Q: What does r²SCAN give for ZnHfN2 [I-42d]?
A: The powder d is 20.0 pm/V, the largest d with pump and harmonic polarised alike is 27.4 pm/V and the Miller ratio is 0.137 pm/V.

Q: What does r²SCAN give for Cu2B2SeS3 [No. 5]?
A: The powder d is 8.80 pm/V, the largest d with pump and harmonic polarised alike is 14.4 pm/V and the Miller ratio is 0.025 pm/V.

Task: estimate the r²SCAN result for BeS (beryllium sulfide) [No. 160].
Answer: powder d 2.07 pm/V, largest d with pump and harmonic polarised alike 3.22 pm/V and Miller ratio 0.034 pm/V

Task: estimate the r²SCAN result for Mg2Si5N8 [Cc].
Answer: powder d 0.76 pm/V, largest d with pump and harmonic polarised alike 1.53 pm/V and Miller ratio 0.031 pm/V

Task: estimate the r²SCAN result for rhombohedral alite (tricalcium silicate).
Answer: powder d 0.37 pm/V, largest d with pump and harmonic polarised alike 0.55 pm/V and Miller ratio 0.044 pm/V

Q: What does r²SCAN give for GeO2 (germanium dioxide) [No. 119]?
A: The powder d is 1.54 pm/V, the largest d with pump and harmonic polarised alike is 2.10 pm/V and the Miller ratio is 0.457 pm/V.

Q: What does r²SCAN give for orthorhombic strontium bismuth tantalate [No. 36]?
A: The powder d is 2.77 pm/V, the largest d with pump and harmonic polarised alike is 4.61 pm/V and the Miller ratio is 0.038 pm/V.

Q: What does r²SCAN give for GeNb2O6 [R3]?
A: The powder d is 3.89 pm/V, the largest d with pump and harmonic polarised alike is 5.91 pm/V and the Miller ratio is 0.052 pm/V.

Task: estimate the r²SCAN result for Sn2P2S6 (tin thiohypodiphosphate) [No. 7].
Answer: powder d 13.2 pm/V, largest d with pump and harmonic polarised alike 21.7 pm/V and Miller ratio 0.079 pm/V

Task: estimate the r²SCAN result for CaNbO2N [Pmc21].
Answer: powder d 28.3 pm/V, largest d with pump and harmonic polarised alike 53.7 pm/V and Miller ratio 0.200 pm/V

Task: estimate the r²SCAN result for Se2S [No. 5].
Answer: powder d 80.7 pm/V, largest d with pump and harmonic polarised alike 133 pm/V and Miller ratio 0.218 pm/V

Task: estimate the r²SCAN result for BaNiTeO6 [No. 149].
Answer: powder d 8.71 pm/V, largest d with pump and harmonic polarised alike 12.6 pm/V and Miller ratio 0.169 pm/V

Q: What does r²SCAN give for La2ZnTi3O10 [I-4m2]?
A: The powder d is 0.33 pm/V, the largest d with pump and harmonic polarised alike is 0.46 pm/V and the Miller ratio is 0.004 pm/V.

Task: estimate the r²SCAN result for YHfF7 [No. 4].
Answer: powder d 0.03 pm/V, largest d with pump and harmonic polarised alike 0.06 pm/V and Miller ratio 0.020 pm/V

Task: estimate the r²SCAN result for wurtzite magnesium telluride.
Answer: powder d 5.25 pm/V, largest d with pump and harmonic polarised alike 9.35 pm/V and Miller ratio 0.085 pm/V

Q: What does r²SCAN give for BaAu2SnSe3S [No. 1]?
A: The powder d is 20.9 pm/V, the largest d with pump and harmonic polarised alike is 41.3 pm/V and the Miller ratio is 0.090 pm/V.